Simulation summary

r²SCAN gives an O atom (bonded to 1 In, 1 Ga and 1 Zn; to 1 In, 1 Ga and 2 Zn without the defect; 3.05 Å from the defect) at an O vacancy (charge +2; the missing O was bonded to 1 In and 2 Zn; nearest metals Zn at 1.9 Å, Zn at 2.3 Å, In at 2.4 Å, Zn at 3.3 Å and In at 3.3 Å) in a-InGaZnO4 model prepared by cooling at 270 K/ps (remark: such values missed their lab check; a learned potential made the glass) a C_Q(¹⁷O) of -5.16 MHz and a quadrupole asymmetry parameter η of 0.76. r²SCAN predicts that an O atom (bonded to 4 In; 2.67 Å from the defect) at an O vacancy (charge 0; the missing O was bonded to 3 In; nearest metals In at 1.8 Å, In at 2.0 Å, In at 2.0 Å, Ga at 3.2 Å and In at 3.6 Å) in a-InGaO (In:Ga = 1:1) (remark: such values missed their lab check; a learned potential made the glass) has a C_Q(¹⁷O) of 2.24 MHz and a quadrupole asymmetry parameter η of 0.88. HSE06 on r2SCAN geometries predicts that an O atom (bonded to 2 In and 1 Ga; to 2 In, 1 Ga and 1 Zn without the defect; 2.23 Å from the defect) at an O vacancy holding two H (charge 0; as two H on metals; the missing O was bonded to 2 In, 1 Ga and 1 Zn; nearest metals Zn at 1.9 Å, In at 2.2 Å, Ga at 2.3 Å, In at 2.6 Å and Zn at 3.1 Å) in amorphous phase of In-Ga-Zn-O with 2:1:2 cation stoichiometry (remark: such values missed their lab check; a learned potential made the glass; includes a lasting rearrangement of the glass) has a C_Q(¹⁷O) of 5.23 MHz. LAK on r2SCAN geometries gives an O atom (bonded to 2 In, 1 Ga and 1 Zn; 3.35 Å from the defect) at interstitial H (charge -1; as a hydroxyl; nearest metals Zn at 2.6 Å, Ga at 2.6 Å, Ga at 2.7 Å, In at 3.3 Å and In at 3.3 Å) in amorphous In-Ga-Zn oxide (In:Ga:Zn = 1:3:2) (remark: such values missed their lab check; a learned potential made the glass; metals trap two of the electrons, and in HSE06 such forms are almost never as stable as charge +1) a C_Q(¹⁷O) of 3.88 MHz. HSE06 on r2SCAN geometries gives an O atom (bonded to 2 In and 1 Ga; 3.50 Å from the defect) at interstitial H (charge +1; as a hydroxyl; nearest metals Zn at 2.3 Å, Ga at 2.4 Å, Ga at 2.7 Å, Zn at 2.9 Å and Zn at 3.1 Å) in amorphous In-Ga-Zn oxide (In:Ga:Zn = 1:1:2) (remark: such values missed their lab check; a learned potential made the glass; includes a lasting rearrangement of the glass) a C_Q(¹⁷O) of 6.27 MHz. r²SCAN predicts that an O atom (bonded to 2 Ga and 1 Zn at 1.81 to 1.98 Å) in amorphous Ga-Zn oxide (Ga:Zn = 5:1) (defect-free, quenched sample 1) (remark: such values missed their lab check; a learned potential made the glass) has a C_Q(¹⁷O) of 4.65 MHz and a quadrupole asymmetry parameter η of 0.77.